First-principles data

According to r²SCAN+rVV10//rev-vdW-DF2, the reaction Ru(EtCp)(dmpd)* + O* → Ru(dmpd)* + cyclo[C(CH2CH3)(O)CHCHCHCH]* on Ru(0001) (dmpd: 2,4-dimethylpentadienyl) (remark: this method puts whole depositions too far uphill; an adsorbed state has a lower form, perhaps behind a barrier) has a reaction energy (each species adsorbed separately) of -1.08 eV.

At the RPBE//rev-vdW-DF2 level, the reaction Al(CH3)I2* → AlI2* + CH3* on Mo(111) (remark: this method puts whole depositions too far uphill) shows a reaction energy (each species adsorbed separately) of 0.06 eV.

At the ωB97M-V//r²SCAN+rVV10 level, the reaction NH2* + BuSH → SBu* + NH3 (BuSH = butanethiol) on (101) face of α-cristobalite (SiO2) bearing 4.9 NH2 groups per square nanometer (1.63 nm² cell) (remark: not checked against measurements; the gaseous product is hardly bound there; the slab has a lower form; the surface is metastable, as it has a lower form) shows a reaction energy (from the separated reactants to the adsorbed products) of 0.10 eV.